Computed values

DyCeFe2Si2 [P4mm], -0.5% biaxial strain in the (001) plane | GGA-PBEsol | magnetic moment per atom 0.80 μB per atom
Ga3Nb3N8 [Pm] | PET-MAD-S 1.6 (machine-learned potential) | mean atomic volume 13.9 Å³ per atom
WTiCN [P-3m1], -0.75% biaxial strain in the (0001) plane | WC (remark: doubtful: it includes the strain energy of another functional's geometry) | E_strain 3.490 meV/atom
indium phosphide, -1% biaxial strain in the (001) plane | GGA-PBEsol | calculated Eg^dir 0.602 eV [experiment: unstrained InP (cubic (-43m), F-43m): band gap = 1.35 eV]
Ba2Zr6BCl17 [I4/m], at 0.5 GPa | GGA-PBEsol | calculated bandgap energy 1.06 eV
Ir3Ge7 [Im-3m] | r2SCAN meta-GGA | N(E) within ~0.4 eV of EF 0.163 states/eV per atom
CuAlTi2O6 [R3], -1.5% biaxial strain in the (0001) plane | AM05+U (remark: doubtful) | harmonic mean of the directional hole effective masses 4.750 m0
In2Ga3N5 [R3m], +1.5% shear strain between [1-100] and [11-20] | PET-MAD-S 1.6 (machine-learned potential) | E_strain 0.832 meV/atom | τ_shear 1.354 GPa